Crystal & Space group & Case & Theory & Remark & Result \\
\hline
La$_4$O$_{12}$Ti$_3$ & R$\bar{3}$, rhombohedral & Hf$_{Ti}$ (site 2 of 2), 1 in 6 & DFT-r2SCAN & - & lattice constant a 5.607 Å; lattice constant c 26.27 Å; mean distance from the doped site to its 6 nearest neighbours 2.071 Å; change in volume per atom 1.837 % \\
Si$_3$Ti$_2$V & Amm2, orthorhombic & - & DFT-r2SCAN & - & lattice constant a 3.563 Å; lattice constant b 3.741 Å; lattice constant c 12.47 Å \\
Al$_4$GePt$_3$Sr$_2$ & P$\bar{4}$m2, tetragonal & In$_{Ge}$, 1 in 4 & DFT-r2SCAN & - & lattice constant a 4.396 Å; lattice constant c 10.44 Å; mean distance from the doped site to its 4 nearest neighbours 2.706 Å; change in volume per atom 1.006 % \\
Co$_6$PtRh & P4/mmm, tetragonal & - & DFT-PBEsol & - & lattice constant a 3.595 Å; lattice constant c 7.155 Å \\
ZrTaCo4 & F-43m & - & DFT-r2SCAN & - & lattice constant a 6.844 Å \\
B$_2$MnRh$_5$Sc$_2$ & P4/mbm, tetragonal & Cr$_{Mn}$, 1 in 4 & DFT-r2SCAN & not the ground state & lattice constant a 9.324 Å; lattice constant c 3.049 Å; mean distance from the doped site to its 8 nearest neighbours 2.613 Å; change in volume per atom -0.030 % \\
AlPd$_2$ScSr & I$\bar{4}$m2, tetragonal & - & DFT-r2SCAN & - & lattice constant a 4.293 Å; lattice constant c 11.80 Å; density 5.686 g/cm³; mean distance to the nearest neighbour 2.791 Å; shortest distance between two atoms 2.654 Å \\
B$_2$K$_3$O$_6$Y & Pnnm, orthorhombic & Cl$_{O}$ (site 2 of 2), 1 in 24 & DFT-r2SCAN & - & lattice constant a 7.050 Å; lattice constant b 9.334 Å; lattice constant c 5.577 Å; mean distance from the doped site to its nearest neighbour 2.005 Å; change in volume per atom 4.135 % \\
In3Ga3As5Sb & Pmm2 & - & DFT-r2SCAN & - & lattice constant a 4.212 Å; lattice constant b 12.62 Å; lattice constant c 5.986 Å \\
Ca3ScCoO6 & R-3c & Ni substituting for Co, 1 in 4 & DFT-PBEsol & - & lattice constant a 9.094 Å; lattice constant c 10.45 Å; mean distance from the doped site to its 6 nearest neighbours 1.958 Å; change in volume per atom 0.399 % \\
ordered Mg$_{0.2}$Cd$_{0.8}$O & I4/mmm, tetragonal & - & DFT-HSE06 & - & lattice constant a 3.279 Å; lattice constant c 23.12 Å; density 7.400 g/cm³; mean distance to the nearest neighbour 2.239 Å; shortest distance between two atoms 2.137 Å \\
AgAlSSe & I2$_1$2$_1$2$_1$, orthorhombic & Ga$_{Al}$, 1 in 8 & DFT-r2SCAN & - & lattice constant a 5.765 Å; lattice constant b 5.964 Å; lattice constant c 10.63 Å; mean distance from the doped site to its 4 nearest neighbours 2.350 Å; change in volume per atom 0.131 % \\